{"compound": "VP", "system": "(10-10) film, about 8 Å thick, with S for the outermost P", "method": "WC", "remark": "doubtful", "net moment [μB per atom]": 0.10}
{"compound": "CsCl-type CoSi", "space_group": "#221", "system": "(110) surface, 7.9 Å thick film", "method": "DFT (PBE)", "remark": "doubtful", "net moment [μB per atom]": 0.14}
{"compound": "CoPtNiAl3", "space_group": "#12", "method": "DFT (PBE)", "net moment [μB per atom]": 0.09}
{"compound": "FePS3", "space_group": "#12", "system": "free-standing 2D crystal, 1L", "method": "DFT (PBE)", "net moment [μB per atom]": 0.79}
{"compound": "MgNiO2", "space_group": "R-3m", "system": "(11-20) surface, 4.5 Å film", "method": "DFT-LDA", "net moment [μB per atom]": 0.33}
{"compound": "GdGaO3", "space_group": "#161", "method": "DFT-LDA", "net moment [μB per atom]": 1.40}
{"compound": "L11 PtCo", "system": "(11-20) surface, 4.1 Å thick film", "method": "DFT (PBEsol)", "net moment [μB per atom]": 1.21}
{"compound": "CuV2O6", "space_group": "#2", "method": "LDA+U", "net moment [μB per atom]": 0.11}
{"compound": "CrPS4", "space_group": "#12", "system": "free-standing 2D crystal, number of layers: 2", "method": "DFT-LDA", "net moment [μB per atom]": 0.50}
{"compound": "B20 MnSi", "space_group": "P213", "system": "(001) surface, 4.5 Å film", "method": "DFT (PBEsol)", "net moment [μB per atom]": 1.06}
{"compound": "hexagonal PrH3O3", "method": "r2SCAN meta-GGA", "net moment [μB per atom]": 0.29}
{"compound": "TiVO4", "space_group": "#65", "system": "(100) surface, 12.8 Å thick film", "method": "DFT (PBEsol)", "net moment [μB per atom]": 0.17}
{"compound": "MnZn4Se5", "space_group": "R3m", "system": "(11-20) surface, 8.2 Å film", "method": "DFT (PBE)", "net moment [μB per atom]": 0.50}
{"compound": "FeNiB", "space_group": "#69", "system": "(110) surface, 5.3 Å thick film", "method": "DFT (PBEsol)", "net moment [μB per atom]": 0.80}
{"compound": "CaMnSi", "space_group": "#129", "system": "(100) surface, 3.9 Å thick film", "method": "DFT-LDA", "net moment [μB per atom]": 0.93}
{"compound": "MnMoO4", "space_group": "#13", "method": "DFT-LDA", "remark": "not the ground state", "net moment [μB per atom]": 0.41}
{"compound": "CoCu", "space_group": "#187", "method": "DFT (PBE)", "net moment [μB per atom]": 0.78}
{"compound": "L12 PtNi3", "system": "(111) surface, 4.2 Å thick film", "method": "DFT (PBE)", "remark": "doubtful", "net moment [μB per atom]": 0.65}
{"compound": "Fe3Pt", "system": "(111)-oriented film, thickness ≈ 9 Å, Os substituted for the outermost Fe", "method": "DFT (PBE)", "net moment [μB per atom]": 0.93}
{"compound": "Ta2CrWN4", "space_group": "#6", "method": "DFT (PBEsol)", "net moment [μB per atom]": 0.19}
{"compound": "Cr2I3Br3", "system": "free-standing 2D crystal", "method": "RPBE+U", "net moment [μB per atom]": 0.75}
{"compound": "CoAl", "space_group": "#12", "system": "(001) surface, 11.6 Å thick film", "method": "r2SCAN meta-GGA", "net moment [μB per atom]": 0.50}
{"compound": "RuCoGeSi", "system": "(100)-oriented film, slab thickness of about 14 Å, surface indexed in the ordered cell", "method": "r2SCAN meta-GGA", "net moment [μB per atom]": 0.17}
{"compound": "FePt2Ni", "space_group": "#47", "system": "(110) surface, 4.3 Å thick film", "method": "optB88-vdW", "net moment [μB per atom]": 1.15}
{"compound": "Co2Cu", "space_group": "#12", "system": "(100) surface, 9.0 Å thick film", "method": "DFT (PBE)", "net moment [μB per atom]": 1.10}
{"compound": "MnPtSeS3", "system": "sheet", "method": "r2SCAN meta-GGA", "net moment [μB per atom]": 0.50}
{"compound": "CrTaSe4", "space_group": "#31", "method": "DFT-LDA", "net moment [μB per atom]": 0.43}
{"compound": "ThCr2Si2-type LaCo2P2", "system": "(101) surface, 7.1 Å thick film", "method": "DFT (PBE)", "net moment [μB per atom]": 0.00}
{"compound": "TiCo6Si3Ge3", "space_group": "#156", "method": "LDA (VWN)", "net moment [μB per atom]": 0.00}
{"compound": "MnZnS2", "space_group": "#123", "method": "DFT (PBEsol)", "net moment [μB per atom]": 1.06}
{"compound": "FeB", "space_group": "#63", "system": "(001) surface, 7.4 Å thick film", "method": "r2SCAN meta-GGA", "net moment [μB per atom]": 0.91}
{"compound": "VTaO4", "space_group": "#65", "method": "DFT-LDA", "net moment [μB per atom]": 0.32}